According to r²SCAN+U+V (U and V by linear response), CuCdF4 (I4/mcm, tetragonal) (element: Cu) has a largest moment of an atom by r2SCAN+U+V of 0.81 μB.